Simulation summary

formula	symmetry	system	method	remark	result
amorphous InGaZnO4	-	O atom (bonded to 2 Ga and 1 Zn; 2.91 Å from the defect) at interstitial H (charge -1; as H on metal; nearest metals Ga at 1.6 Å, Ga at 2.6 Å, In at 2.7 Å, Zn at 2.9 Å and Ga at 3.0 Å)	LAK on r²SCAN geometries	such values missed their lab check; a learned potential made the glass; usually not the lowest form at this charge	C_Q(¹⁷O) 4.83 MHz
fragmentation of adsorbed SiClCH3 into CH3 and SiCl adspecies on Si-terminated t-WSi2(112)	-	-	rev-vdW-DF2	this method missed its lab check; the surface itself rearranges; a much lower path may exist	energy barrier for the surface reaction from the adsorbed initial state 1.24 eV
amorphous SiO2 film surface with an areal OH density of 4.1/nm²	-	reaction O-H* + Zr(NMe2)4 → O-Zr(NMe2)3* + HNMe2 (Zr(NMe2)4 = tetrakis(dimethylamido)zirconium) at a full inhibitor layer of bis(dimethylamino)dimethylsilane (bound by SiMe2(NMe2)2 + H* → SiC4H12N* + C2H7N; 2.1 per nm²), 1.45 nm² cell, gas at 10 Pa	transition-state theory on r²SCAN+rVV10	not checked against measurements; one patch of a glass that a learned potential made; the slab has a lower form; with estimated vibrations	Arrhenius activation energy at 250 °C, relative to the adsorbed state 0.48 eV; base-10 logarithm of the Arrhenius A factor for reaction from the adsorbed precursor state in s⁻¹ at 250 °C 10.0; log10 of the first-order rate constant for reaction of the adsorbed species, in s⁻¹, at 250 °C 5.4; log10 of the reverse rate constant in s⁻¹ at 250 °C 3.5; log10 of the reaction probability per impingement at T = 250 °C -7.7
isolated B⁰–Ca⁰ atom pair	-	lowest electronic state found, spin-unrestricted	scalar-relativistic r²SCAN	-	difference between the numbers of majority- and minority-spin electrons at 0.8 Å 1; difference between the numbers of majority- and minority-spin electrons at 0.9 Å 1; difference between the numbers of majority- and minority-spin electrons at 1 Å 1; difference between the numbers of majority- and minority-spin electrons at 1.1 Å 1; difference between the numbers of majority- and minority-spin electrons at 1.2 Å 1; difference between the numbers of majority- and minority-spin electrons at 1.3 Å 1
S in place of one Rh atom 3.7 Å below the Rh(100) surface	-	-	rev-vdW-DF2	this method missed its lab check on pure metals	reaction energy for substituting S for Rh, consuming H2S(g) and releasing H2(g) and Rh(s) 1.09 eV
SnIrZr	P-62m	r2SCAN structure	r²SCAN + spin-orbit coupling + Boltzmann transport with a constant mean free path	not checked against measurements	Δρ_⊥/ρ_0 (orbital, averaged over three axes, Bλ = 100 T·nm) 0.64 %; Δρ_⊥/ρ_0 (orbital, averaged over three axes, Bλ = 1000 T·nm) 43 %; longitudinal Lorentz-force magnetoresistance Δρ/ρ_0 (three-axis mean, B × mean free path = 100 T nm) 0.15 %; longitudinal Lorentz-force magnetoresistance Δρ/ρ_0 (three-axis mean, B × mean free path = 1000 T nm) 5.7 %
H* + Nb(CH3)2* → CH4* + Nb(CH3)* on Si-terminated NbSi2(10-12)	-	-	rev-vdW-DF2	the surface itself rearranges; the saddle is only one stage's, and another may be higher; the path may not begin at the reactant's pose; DFT didn't follow the whole path	TS Nb···C distance (bond cleavage) 2.29 Å; TS C···H distance (bond formation) 1.59 Å; magnitude of the TS imaginary frequency with the slab atoms held fixed 976 cm⁻¹; net adsorbate charge at the transition state from Bader analysis 0.12 e; ΔE_ZPE‡ for the forward reaction -0.06 eV
the gas-phase reaction GaCl2(NH2) → GaCl(NH2) + Cl	-	-	ωB97M-V//PBE0-D3(BJ)	not checked against measurements	bond strength as the dissociation enthalpy at T = 298 K 422.9 kJ/mol; ΔG (298 K, 1 bar) 381 kJ/mol; ΔG (500 K, 1 bar) 352 kJ/mol; ΔG (700 K, 1 bar) 323 kJ/mol
LaCoSi3	I4mm	r2SCAN structure	r²SCAN + Boltzmann transport with a constant relaxation time	this method missed its lab check on Hall coefficients for a constant mean free path	low-field Hall coefficient R_0 for H ∥ a at T = 295 K 0.804 ×10⁻¹⁰ m³/C; normal Hall coefficient at 295 K in a weak magnetic field parallel to c (negative for n-type conduction) 0.723 ×10⁻¹⁰ m³/C; 295 K ordinary Hall coeff. (low field, avg. over directions, − for electrons, + for holes) 0.777 ×10⁻¹⁰ m³/C
adatom-reconstructed clean Si(111)-2×2	-	neutral C atom on Si's site, 1.54 nm² cell	r²SCAN+rVV10	-	mean length of the C atom's bonds to the host (in an adatom's place) 2.00 Å; mean length of the C atom's bonds to the host (in the top atomic layer (a site that bears an adatom)) 2.02 Å; mean length of the C atom's bonds to the host (in the top atomic layer (a threefold site)) 1.85 Å; ⟨d(C–host)⟩ for C in atomic layer 2 2.05 Å; bond length averaged over all bonds from a third-atomic-layer C atom to the host lattice 1.98 Å; average bond length between a C atom in the sixth atomic layer and its host neighbors 2.00 Å
Cu4BaAs2	R-3m	r2SCAN structure	r²SCAN + Boltzmann transport with a constant relaxation time	this method missed its lab check on Hall coefficients for a constant mean free path	low-field Hall coefficient R_0 for H ∥ a at T = 295 K -11.4 ×10⁻¹⁰ m³/C; normal Hall coefficient at 295 K in a weak magnetic field parallel to c (negative for n-type conduction) 3.27 ×10⁻¹⁰ m³/C; 295 K ordinary Hall coeff. (low field, avg. over directions, − for electrons, + for holes) -6.48 ×10⁻¹⁰ m³/C
ReTaSi	Ima2	r2SCAN structure, axes c < a < b	LAK	-	ballistic conductance per unit area across the (111) plane 0.145 ×10¹⁵ S/m²
pristine (0001) face of the α polymorph of Al2O3	-	ordered monolayer of the thiol C12H23F3S (R-SH → RS* + H*, R = 12,12,12-trifluorododecyl, H* on a surface anion), 3.41 molecules per nm², 2 per cell	r²SCAN+rVV10 on rev-vdW-DF2 geometries	not checked against measurements	energy of reaction per attached molecule starting from the unfunctionalised substrate and the gas (negative if downhill) -2.47 eV
AlLuSi	Cmcm	r2SCAN structure, axes a < c < b	r²SCAN	-	ballistic conductance per unit area across the (001) plane 0.372 ×10¹⁵ S/m²; ballistic conductance per unit area across the (100) plane 0.528 ×10¹⁵ S/m²; ballistic conductance per unit area across the (010) plane 0.288 ×10¹⁵ S/m²; ballistic conductance per unit area across the (110) plane 0.501 ×10¹⁵ S/m²; ballistic conductance per unit area across the (101) plane 0.472 ×10¹⁵ S/m²; ballistic conductance per unit area across the (011) plane 0.364 ×10¹⁵ S/m²
isolated O⁰–Nb⁰ atom pair	-	lowest electronic state found, classical scattering by the repulsive part of the potential, by centre-of-mass energy	scalar-relativistic PBE0	not checked against measurements	transport cross-section σ_tr at E = 100 eV 2.50 Å²; transport cross-section σ_tr at E = 300 eV 1.58 Å²; transport cross-section σ_tr at E = 1000 eV 0.792 Å²; transport cross-section σ_tr at E = 3000 eV 0.355 Å²
reaction chd* → cyclo[CH2CHCHCHCHCH]* + H* on Ru(0001) precovered with 9.8 O per nm²	-	1.02 nm² cell, chd: 1,3-cyclohexadiene	rev-vdW-DF2	this method missed its lab check on clean surfaces' barriers; the layer rearranges into a higher form than its reference, and a lower one may exist	energy barrier for the surface reaction from the adsorbed initial state 0.32 eV
Sr-substituted SrTiO3 perovskite (1 Sr replacing Ti, 1 O vacancy, 8-f.u. cell)	-	lowest arrangement found, stress-free, space group P1, pseudocubic axes a ≤ b ≤ c, single domain at 0 K and fixed strain	r²SCAN+rVV10 with PBEsol's Born charges and ε∞	this method missed its lab check; the cell is polar, so this may be a frozen ferroelectric's response; omits the quantum motion that keeps real SrTiO3 non-polar	average total (electronic + ionic) dielectric constant 52.0; static relative permittivity along the a axis 52.8; total (electronic + ionic) dielectric constant along b 66.7; ε_c(0) 36.5
gas-phase reaction InHI2 → InHI + I	-	-	ωB97M(2)//PBE0-D3(BJ)	not checked against measurements	bond strength as the dissociation enthalpy at T = 298 K 276.8 kJ/mol
P21/c monoclinic phase of Hf0.5Zr0.5O2 with Ga dopants at 12.5% of cation sites and charge-neutralizing O vacancies at 3.12% of sites	-	clamped to the polar phase's (111) plane at -2% biaxial strain, in its own lowest orientation, one quasi-random Hf14Zr14Ga4O62 cell	r²SCAN+rVV10	the monoclinic phase is strongly distorted	average Bader charge per Ga atom 2.01 e; average Bader charge per Hf atom 2.72 e; average Bader charge per Zr atom 2.67 e; average Bader charge per O atom -1.35 e
the gas-phase dissociative ionization e⁻ + SnH2(thf) → SnH(thf)⁺ + H + 2 e⁻	-	thf: tetrahydrofuran	B2GP-PLYP-D3(BJ)//ωB97X-D3(BJ)	not checked against measurements	thermodynamic threshold (T = 0 K) 8.32 eV
gas-phase reaction Si(CH3)3(NHSi(CH3)3) + Si(NH2)4 → Si(CH3)3(NHSi(NH2)3) + Si(CH3)3(NH2)	-	second reactant: a molecular model of an amino group; surface modeled: silicon nitride	r²SCAN-D4//ωB97X-D3(BJ)	not checked against measurements	enthalpy barrier at 298 K with respect to the free reactants on the singlet potential energy surface 151.0 kJ/mol
bare W(110) surface	-	MoO2Cl2 adsorbed on a full inhibitor layer of acetic acid (bound by AcOH → C2H3O2* + ½ H2; 7.4 per nm²), less one molecule per cell,, 1.48 nm² cell	r²SCAN+rVV10	the inhibitors move aside, over an unknown barrier	nearest-neighbour distance from the molecule's Mo to inhibitor O 2.31 Å; d_min(O_molecule–W_surface) 1.92 Å; height of the precursor's Mo relative to the undisturbed layer's topmost non-H atom -0.5 Å; adsorbate net charge from Bader analysis -0.75 e
the gas-phase dissociative ionization e⁻ + SiH3(OtBu) → SiH2(OtBu)⁺ + H + 2 e⁻	-	-	CCSD(T)//ωB97X-D3(BJ)	not checked against measurements	thermodynamic threshold (T = 0 K) 10.57 eV
Zn_3 cluster supported on a WSe2 monolayer	-	lowest form found, unreacted with the surface	r²SCAN+rVV10	this method missed its lab check	per-atom dissociation energy of the supported cluster into isolated adatoms 0.25 eV; binding energy of one atom to the rest of the adsorbed cluster, relative to an isolated adatom (positive if bound) 0.56 eV; E/atom above the bulk metal 1.25 eV; energy released per atom on forming the adsorbed cluster from free gas-phase atoms (positive if exothermic) 0.43 eV
MIM structure with a monoclinic ZrO2(010) dielectric, TiN(001) electrodes and 5.5 × 10¹⁴ cm⁻² of excess O	-	O atom (bonded to 1 Ti at 1.98 Å and 2 Zr at 2.04 to 2.17 Å; 2.5 Å from the defect's centre; 1.9 Å into the monoclinic ZrO2(010) from the electrode's outer plane) at an O vacancy (2.0 Å into the monoclinic ZrO2(010) from the electrode's outer plane) in a stack	PBEsol ΔSCF on r²SCAN geometries	atoms' shifts narrowly missed their lab check; one small model of the interface; includes a wider rearrangement of the stack; atoms move off their sites; the defect has rebonded away from its first site; the oxide's binding energies are probably too high	O 1s binding energy relative to the Fermi level, calibrated to one measured line 530.45 eV
a-Si:H (10% H, H12Si108 cell)	-	one H2O molecule, at one cell's lowest site, centred 2.66 Å from the nearest atom of the undisturbed glass, closest contact H to H 1.77 Å, at rest	r²SCAN+rVV10	a learned potential made the glass; bonds of the glass change; for the intact gas, which may also react with the glass	total Bader charge of the molecule -0.06 e; greatest distance between bonded atoms of the molecule 0.988 Å; largest shift in position of a host atom 0.66 Å; E_strain (glass) 0.41 eV
HfZrO4	Pc	interstitial H next to interstitial H, polar orthorhombic phase, Hf and Zr in alternate (001) planes, charge -1, spin 1/2, about C1 symmetry, nucleus: H with 1 H at 0.82 Å, 2 Zr at 2.10 to 2.53 Å and 1 Hf at 2.31 Å, part of the defect, 2.1 Å from the atom with the most spin	PBEsol on HSE06 geometries	this charge is never the stable one	isotropic hyperfine constant a of the ¹H nucleus 140 MHz; ¹H dipolar hyperfine coupling T (A∥ = a_iso + 2T) 8.12 MHz; integrated spin magnetization in the atom's Voronoi volume 0.144 electrons
the gas-phase dissociative electron attachment e⁻ + BH2Ph → BH2 + Ph⁻	-	-	PBE0-D3(BJ)//ωB97X-D3(BJ)	not checked against measurements	thermodynamic threshold (T = 0 K) 4.11 eV
AlCu	C2/m	(201) face, outer planes as cut: AlCu/Al/Cu2/Cu at depths of 0.0/0.1/0.7/0.8 Å, axes: 12.1 × 4.1 × 6.9 Å	r²SCAN+rVV10//rev-vdW-DF2	not checked against measurements	electron work function 4.38 eV
Sm:Hf0.5Zr0.5O2 in the antipolar Pbca phase, 12.5 cation% Sm, with compensating V_O on 3.12% of O sites	-	stress-free, one quasi-random Hf14Zr14Sm4O62 cell	r²SCAN	not checked against measurements	shortest lattice parameter of the pseudocubic cell 5.093 Å; length of the middle pseudocubic axis 5.156 Å; longest edge of the pseudocubic cell 5.286 Å
single Ru atom adsorbed on the Cu(110) surface at a biaxial tensile strain of 3%	-	-	transition-state theory on PBEsol with r²SCAN+rVV10's prefactor	not checked against measurements; the adatom is metastable, as it's lower once it enters or rearranges the surface	hop frequency per pathway in the easiest direction at 25 °C 390000 s⁻¹; hop frequency per pathway in the easiest direction at 100 °C 9e+06 s⁻¹; hop frequency per pathway in the easiest direction at 250 °C 3.2e+08 s⁻¹; hop frequency per pathway in the easiest direction at 400 °C 2.4e+09 s⁻¹
SiH2SiH2 adsorbed on Si-terminated MnP-type RhSi(011) (axes b < a < c)	-	-	RPBE//rev-vdW-DF2	the same calculation in rev-vdW-DF2 missed its lab check; some starts fell apart, so it may be short-lived	formation energy ΔE_f with respect to gaseous SiH4 and H2 -0.72 eV